| crystal | case | method | remark | result |
|---|---|---|---|---|
| the reaction Ta(CH3O)5* → Ta(CH3O)4* + CH3O* on N-terminated ε-TaN(10-11) | - | r2SCAN+rVV10//rev-vdW-DF2 | this method puts whole depositions too far uphill | reaction energy with each species adsorbed separately -1.41 eV |
| bare rutile TiO$_{2}$(110) | ordered monolayer of the phosphonic acid C10H6F17O3P (R-PO(OH)2 → RPO3H* + H*, R = 1H,1H,2H,2H-perfluorodecyl, H* on a surface anion), 2.61 molecules per nm², 1 per cell | r2SCAN+rVV10 on rev-vdW-DF2 geometries | this kind of calculation missed its lab check; sensitive to the slab's thickness; such changes were mostly too negative | coating-induced vacuum level shift without band bending 0.27 eV |